- beta-NaFeO2-type ZnGeN₂, ε_biax = +1% in the (001) plane: PBE maximum distance from Zn to its first-shell neighbors 2.090 Å, lattice strain perpendicular to the (001) planes -0.457 %
- MnNiZn2Te4 in Pmm2, +2% biaxial strain in the (001) plane: PBE (remark: doubtful) maximum distance from Zn to its first-shell neighbors 2.697 Å, lattice strain perpendicular to the (001) planes -2.526 %
- SrCaNi₅Zn₅ in Cmm2, +1.5% [100] uniaxial strain: PBE maximum distance from Zn to its first-shell neighbors 2.700 Å, average Poisson strain -0.381 %
- MgZn₃Te₄ in Amm2, ε_biax = -0.75% in the (001) plane: r2SCAN maximum distance from Zn to its first-shell neighbors 2.680 Å, lattice strain perpendicular to the (001) planes 0.843 %
- Cd2Zn2Se3Te in Cm, -1.5% biaxial strain in the (001) plane: r2SCAN maximum distance from Zn to its first-shell neighbors 2.598 Å, lattice strain perpendicular to the (001) planes 1.526 %
- Zn₃O₂S in Imm2, 3 GPa: PBE maximum distance from Zn to its first-shell neighbors 2.022 Å, volumetric change -2.693 %
- Hg₄Zn₂Se₃Te₃ in Pm, ε_biax = +2% in the (100) plane: PBEsol maximum distance from Zn to its first-shell neighbors 2.687 Å, lattice strain perpendicular to the (100) planes -2.055 %
- Cd2HgZn2S5 in Cm, +1% uniaxial strain along [010]: PBE maximum distance from Zn to its first-shell neighbors 2.408 Å, average Poisson strain -0.318 %
- MgZn₂O₃ in Cc, -1.5% [001] uniaxial strain: PBEsol maximum distance from Zn to its first-shell neighbors 1.992 Å, average Poisson strain 0.528 %
- Mg₂ZnO₃ in C2/m, ε_biax = -3% in the (010) plane: PBE maximum distance from Zn to its first-shell neighbors 2.164 Å, lattice strain perpendicular to the (010) planes 1.917 %
- ZnAl in Cm, ε_biax = -0.5% in the (001) plane: PBE maximum distance from Zn to its first-shell neighbors 2.861 Å, lattice strain perpendicular to the (001) planes 0.415 %
- MgZnO₂ in C2/m, -1% [001] uniaxial strain: PBEsol maximum distance from Zn to its first-shell neighbors 2.140 Å, average Poisson strain 0.270 %